Calculated properties

* LaRh5As2 (Immm): DFT-r2SCAN mean Bader charge (La) 1.62 e, mean Bader charge (Rh) -0.31 e, mean Bader charge (As) -0.04 e
* monoclinic SrGeSe3 (P21/c, no. 14): r2SCAN+rVV10 mean Bader charge (Sr) 1.55 e, mean Bader charge (Ge) 1.00 e, mean Bader charge (Se) -0.85 e
* Ca2Ni3IrSb4 (P-4m2): DFT-r2SCAN mean Bader charge (Ca) 1.43 e, mean Bader charge (Ni) -0.37 e, mean Bader charge (Ir) -1.11 e, mean Bader charge (Sb) -0.16 e
* KTlMn2Cl6 (C2/c): r2SCAN+U+rVV10 mean Bader charge (K) 0.85 e, mean Bader charge (Tl) 0.77 e, mean Bader charge (Mn) 1.42 e, mean Bader charge (Cl) -0.74 e
* ponomarevite (K4Cu4OCl10): r2SCAN+U mean Bader charge (K) 0.88 e, mean Bader charge (Cu) 1.07 e, mean Bader charge (O) -1.06 e, mean Bader charge (Cl) -0.67 e
* MgPdAl (Imma): DFT-r2SCAN mean Bader charge (Mg) 1.58 e, mean Bader charge (Pd) -2.34 e, mean Bader charge (Al) 0.76 e
* monoclinic KLiPaSe3 (P21/m, no. 11): r2SCAN+rVV10 mean Bader charge (K) 0.83 e, mean Bader charge (Li) 0.87 e, mean Bader charge (Pa) 2.10 e, mean Bader charge (Se) -1.27 e
* Rb2PaMoO6 (I4/mmm): DFT-r2SCAN mean Bader charge (Rb) 0.84 e, mean Bader charge (Pa) 2.91 e, mean Bader charge (Mo) 2.62 e, mean Bader charge (O) -1.20 e
* hexagonal Ba5O(PO4)3 (P63/m, no. 176): DFT-r2SCAN mean Bader charge (Ba) 1.66 e, mean Bader charge (P) 3.85 e, mean Bader charge (O) -1.53 e
* tetragonal Y3AgAl2 (P4/mmm, no. 123): DFT-r2SCAN mean Bader charge (Y) 1.43 e, mean Bader charge (Ag) -1.41 e, mean Bader charge (Al) -1.44 e
* Y3ZrNi8 (R3m): DFT-r2SCAN mean Bader charge (Y) 1.48 e, mean Bader charge (Zr) 1.39 e, mean Bader charge (Ni) -0.73 e
* La2ScRh3Sb4 (P-4m2): DFT-r2SCAN mean Bader charge (La) 1.57 e, mean Bader charge (Sc) 1.49 e, mean Bader charge (Rh) -0.96 e, mean Bader charge (Sb) -0.44 e
* monoclinic Y2GaSi (P21/m, no. 11): DFT-r2SCAN mean Bader charge (Y) 1.54 e, mean Bader charge (Ga) -1.37 e, mean Bader charge (Si) -1.72 e
* NaH2PO4 (P21/c): DFT-r2SCAN mean Bader charge (Na) 0.91 e, mean Bader charge (H) 0.66 e, mean Bader charge (P) 3.87 e, mean Bader charge (O) -1.53 e
* triclinic lithium sodium carbonate (P1, no. 1): DFT-r2SCAN mean Bader charge (Na) 0.89 e, mean Bader charge (Li) 0.90 e, mean Bader charge (C) 2.36 e, mean Bader charge (O) -1.38 e
* triclinic Cs2Pu3O8(TeO3)2 (P-1, no. 2): r2SCAN+U mean Bader charge (Cs) 0.92 e, mean Bader charge (Pu) 2.76 e, mean Bader charge (Te) 2.34 e, mean Bader charge (O) -1.06 e
* tetragonal Cs2CuZnCl6 (I4/mmm, no. 139): r2SCAN+U+rVV10 mean Bader charge (Cs) 0.87 e, mean Bader charge (Cu) 1.00 e, mean Bader charge (Zn) 1.21 e, mean Bader charge (Cl) -0.66 e
* K5PaSe5 (C2/m): r2SCAN+rVV10 mean Bader charge (K) 0.79 e, mean Bader charge (Pa) 2.21 e, mean Bader charge (Se) -1.23 e
* tetragonal La2MnAgAs2O2 (P-4m2, no. 115): DFT-r2SCAN mean Bader charge (La) 2.02 e, mean Bader charge (Mn) 0.89 e, mean Bader charge (Ag) -0.11 e, mean Bader charge (As) -1.06 e, mean Bader charge (O) -1.35 e
* orthorhombic Zr6FeSe2 (Pnnm, no. 58): DFT-r2SCAN mean Bader charge (Zr) 0.84 e, mean Bader charge (Fe) -1.99 e, mean Bader charge (Se) -1.53 e
* CaGeF4 (Amm2): DFT-r2SCAN mean Bader charge (Ca) 1.71 e, mean Bader charge (Ge) 1.55 e, mean Bader charge (F) -0.82 e
* monoclinic Mg2FeTa2O8 (C2/c, no. 15): r2SCAN+U mean Bader charge (Mg) 1.76 e, mean Bader charge (Fe) 1.55 e, mean Bader charge (Ta) 2.97 e, mean Bader charge (O) -1.38 e
* orthorhombic Fe5Co6Rh (Cmmm, no. 65): DFT-r2SCAN mean Bader charge (Fe) 0.30 e, mean Bader charge (Co) -0.14 e, mean Bader charge (Rh) -0.65 e
* Pd8AlTe2 (C2/m): DFT-r2SCAN mean Bader charge (Pd) -0.32 e, mean Bader charge (Al) 1.94 e, mean Bader charge (Te) 0.31 e
* cubic Ru4InSb12 (Im-3, no. 204): DFT-r2SCAN mean Bader charge (Ru) -0.49 e, mean Bader charge (In) 0.53 e, mean Bader charge (Sb) 0.12 e
* tetragonal Ca2MgSbN (P4/mmm, no. 123): DFT-r2SCAN mean Bader charge (Ca) 1.39 e, mean Bader charge (Mg) 1.60 e, mean Bader charge (Sb) -2.14 e, mean Bader charge (N) -2.24 e
* monoclinic CH4MoN2O4 (P2/c, no. 13): r2SCAN+rVV10 mean Bader charge (Mo) 2.78 e, mean Bader charge (C) 2.05 e, mean Bader charge (O) -1.05 e, mean Bader charge (N) -1.29 e, mean Bader charge (H) 0.48 e
* monoclinic Cu2GaCl6 (C2/m, no. 12): r2SCAN+U+rVV10 mean Bader charge (Cu) 0.81 e, mean Bader charge (Ga) 1.65 e, mean Bader charge (Cl) -0.54 e
* tetragonal Y4Mg3Ir (P4/mmm, no. 123): DFT-r2SCAN mean Bader charge (Y) 1.20 e, mean Bader charge (Mg) -0.73 e, mean Bader charge (Ir) -2.58 e
* tetragonal Y2RhPt3Al4 (P-4m2, no. 115): DFT-r2SCAN mean Bader charge (Y) 1.83 e, mean Bader charge (Rh) -1.72 e, mean Bader charge (Pt) -3.14 e, mean Bader charge (Al) 1.87 e
* orthorhombic AgPtSe4 (Imma, no. 74): r2SCAN+rVV10 mean Bader charge (Ag) 0.29 e, mean Bader charge (Pt) 0.19 e, mean Bader charge (Se) -0.12 e
* CuNiTe4 (C2/m): DFT-r2SCAN mean Bader charge (Cu) 0.19 e, mean Bader charge (Ni) 0.11 e, mean Bader charge (Te) -0.07 e